compound; symmetry; case; theory; remark; m_e* [m_0]; lab value
trigonal ordered CuGa0.5In0.5O2; P-3m1; -; PBEsol; -; 0.46; -
orthorhombic SnTeO4; Cmmm; -; r²SCAN; -; 0.42; -
rhombohedral ordered Ga1.5Al0.5O3; R3; +0.8% biaxial strain in the (0001) plane; r²SCAN; -; 0.29; -
PbCd2S2Se; P3m1; -; LDA; -; 0.24; -
RbMgBO3; P63/mmc; -; r2SCAN+rVV10; -; 0.41; -
orthorhombic Ba2YInSe5; Cmc2_1; +3% biaxial strain in the (001) plane; r²SCAN; -; 0.25; -
perovskite yttrium chromite; -; +1% biaxial strain in the (100) plane; r²SCAN; "not the ground state; doubtful: the result may have an error that comes from the set-up or the analysis"; 1.45; -
orthorhombic ordered AlP0.5As0.25Sb0.25; Pmm2; -; LDA; -; 0.27; -
cubic HfPtSi; F-43m; -; optB88-vdW; -; 1.08; -
orthorhombic Ba3Ti2O7; Fmm2; +1% biaxial strain in the (001) plane; PBEsol; -; 0.91; -
orthorhombic Mg5ZnSe6; Cmmm; -; r²SCAN; doubtful; 0.27; -
orthorhombic ScPb2NbO6; Pmm2; -4.5% biaxial strain in the (010) plane; r²SCAN; doubtful; 0.99; -
rhombohedral ordered Na0.5Li0.5NbO3; R3; -; PBE; -; 1.47; -
orthorhombic ordered Sb2Se1.5S1.5; Pmn2_1; -; LDA; -; 0.48; -
Al3PAs2; Imm2; -2% uniaxial strain along [010]; PBEsol; -; 0.31; -
rhombohedral ordered Cd0.5Zn0.5SnO3; R3; -; PBE; -; 0.17; -
monoclinic silver plumbite; C2/c; -4.5% biaxial strain in the (001) plane, other dimensions held; r²SCAN; -; 0.41; -
rhombohedral ZrSiC2; R3m; -; PBEsol; -; 0.49; -
YScAlN3; Imm2; +3.6% biaxial strain in the (001) plane; mBJ; doubtful; 0.44; -
Pb3Cd2S4Se; R3m; -; PBE; -; 0.19; -
orthorhombic ordered Mg0.6Cd0.4O; Immm; +3% biaxial strain in the (001) plane, other dimensions held; PBE; -; 0.23; -
trigonal ordered In0.5Al0.5N; P3m1; +2.25% uniaxial strain along [1-100]; GLLB-SC; -; 0.19; -
orthorhombic ordered Zr0.75Ti0.25O2; Amm2; at 8 GPa; PBEsol; -; 1.16; -
chalcopyrite CuAlS2; I-42d; +2% uniaxial strain along [100], other dimensions held; revPBE+D3(BJ); -; 0.20; unstrained CuAlS2 (I-42d): electron mass 0.12 m_e (single crystal, exciton reflectivity analysis)
monoclinic ordered Sn0.25Ge0.75S0.25Se0.75; Pm; +1.5% uniaxial strain along [001]; LDA; -; 0.23; -
cubic Ba2ZrPbO6; Fm-3m; -1.5% biaxial strain in the (111) plane; r2SCAN+rVV10; -; 0.38; -
Y3Sc2InN6; P3m1; -; PBE; -; 0.35; -
orthorhombic ordered PbHf0.5Ti0.5O3; Pmm2; +0.8% biaxial strain in the (001) plane; MS2; -; 0.31; -
monoclinic MgCd2Zn3O6; Cm; +3.6% biaxial strain in the (100) plane, other dimensions held; r²SCAN; -; 0.17; -
3R-CuRhO2; -; +0.75% shear strain between [0001] and [1-100]; r²SCAN; doubtful; 0.56; -
spinel cadmium indate; -; -; PBEsol; -; 0.14; -
CdS; P63mc; on the lattice of CdSe; LDA; -; 0.08; unstrained CdS (wurtzite, P63mc): electron mass 0.205 m_e (single crystal, exciton magneto-absorption)